Calculated properties

compound; symmetry; case; theory; remark; substitution energy [eV]
monoclinic Ca₂IrNiO₆; C2/m, monoclinic; point defect Pd_Ir, 1 out of 4; r2SCAN meta-GGA; -; 2.29
AlPS3Se; P1; Co substituting for Al, 1 in 6; r2SCAN meta-GGA; -; 2.57
monoclinic Sn₃O₄; P2₁/c, monoclinic; point defect Cu_Sn (6-fold site), 1 out of 12; rVV10; -; 4.77
monoclinic Ru₂NiAgAl₆; C2, monoclinic; point defect Si_Al (site 4 of 6), 1 out of 18; r2SCAN+SOC; doubtful: it includes the strain energy of another functional's geometry; 1.17
monoclinic ordered MgSe₀.₅Te₀.₅; Cm, monoclinic; point defect Sb_Se (site 2 of 2), 1 out of 12; BEEF-vdW; doubtful: it includes the strain energy of another functional's geometry; 3.09
K2NaZnF6; I4/m; Sr substituting for K, 1 in 6; SG4; doubtful: it includes the strain energy of another functional's geometry; -5.76
orthorhombic TiHfCN; Pmm2, orthorhombic; point defect Sn_Ti (next to 2 C and 4 N), 1 out of 8; MACE-MPA-0 (machine-learned potential); -; 5.40
rhombohedral Ca₂RuZn₃; R3̄m, rhombohedral; point defect Sr_Ca, 1 out of 8; r2SCAN+rVV10+SOC; -; 0.54
Ni3Sn-type Ti₃In; -; point defect Ta_In, 1 out of 6; HSE06 hybrid DFT; -; 0.88
tetragonal Ag₂HgI₄; I4̄2m, tetragonal; point defect Cd_Hg, 1 out of 8; SevenNet-0 (machine-learned potential); -; -0.91
tetragonal LaIrAl₆; P4/mmm, tetragonal; point defect Ba_La, 1 out of 4; optB88-vdW; doubtful: it includes the strain energy of another functional's geometry; 0.51
orthorhombic Pt₂Cu₅Zn; Pbam, orthorhombic; point defect Mn_Cu (site 3 of 3), 1 out of 20; PET-OMat-S (machine-learned potential); -; -0.08
hexagonal TiWMo₂Co₁₂; P6̄m2, hexagonal; vanadium dopant on a molybdenum site, 1 out of 6; r2SCAN meta-GGA; -; -0.52
trigonal AuCu₂InSn₄; P3̄m1, trigonal; point defect Pt_Cu, 1 out of 8; HSE06 hybrid DFT; -; -1.47
ζ-Nb₂O₅; -; point defect Lu_Nb, 1 out of 8; MS-B86bl; doubtful: it includes the strain energy of another functional's geometry; 2.78
cubic ScZrRuIr; F4̄3m, cubic; point defect Nb_Sc, 1 out of 8; HSE06 hybrid DFT; -; 2.14
LaYCu2O2Te2; P4mm; As substituting for Te (site 1 of 2), 1 in 8; HSE06 hybrid DFT; doubtful: it includes the strain energy of another functional's geometry; 1.04
rhombohedral KHS; R3m, rhombohedral; point defect Na_K, 1 out of 12; HSE06 hybrid DFT; doubtful: it includes the strain energy of another functional's geometry; 0.45
spinel ZnGa₂O₄; -; point defect Re_Zn, 1 out of 4; HSE06 hybrid DFT; doubtful: it includes the strain energy of another functional's geometry; 7.32
tetragonal GeS₂; I4̄2d, tetragonal; point defect Cu_Ge, 1 out of 10; r2SCAN meta-GGA; -; 3.06
tetragonal Hf₂Ge; I4/mcm, tetragonal; point defect W_Ge, 1 out of 8; r2SCAN+SOC; doubtful: it includes the strain energy of another functional's geometry; 3.70
orthorhombic CaCu₂O₃; Pmmn, orthorhombic; point defect Nb_Ca, 1 out of 8; GGA-PBEsol; doubtful: two programs disagree under PBEsol; -0.02
C15 TaCo₂; Fd3̄m, cubic; point defect Mo_Co, 1 out of 16; PET-OMat-S (machine-learned potential); -; 0.67
La3Fe2Sn7; P2/m; Ca substituting for La (next to 4 Fe and 10 Sn), 1 in 6; HSE06 hybrid DFT; doubtful: it includes the strain energy of another functional's geometry; 1.00
LiLa2FeO6; R-3; Pt substituting for Li, 1 in 4; r2SCAN meta-GGA; "not the ground state; doubtful"; 2.77
Sr2Au3Al4Sb; P-4m2; Zn substituting for Au (4-fold site), 1 in 12; r2SCAN meta-GGA; -; 0.75
tetragonal Mn₄Al₁₃Si₄; I4̄m2, tetragonal; point defect Cu_Mn, 1 out of 8; PET-OMat-S (machine-learned potential); -; 1.84
full-Heusler MnFe₂Si; -; point defect Co_Fe, 1 out of 16; MACE-MPA-0 (machine-learned potential); -; -0.32
HgZn4Te5; I-4m2; Bi substituting for Te (site 1 of 3), 1 in 25; r2SCAN+D3(BJ); doubtful: it includes the strain energy of another functional's geometry; 2.18
orthorhombic TiMo₂TaSi₄; Pmm2, orthorhombic; point defect W_Mo (next to 2 Mo, 6 Si and 4 Ta), 1 out of 8; GGA-PBEsol; -; 0.37
Y2Pt4InGe3; C222; Sn substituting for Ge (8-fold site), 1 in 9; BEEF-vdW; doubtful: it includes the strain energy of another functional's geometry; -0.08
Nb3S4; P63/m; Te substituting for S (6-fold site), 1 in 16; PET-OMat-S (machine-learned potential); -; 2.23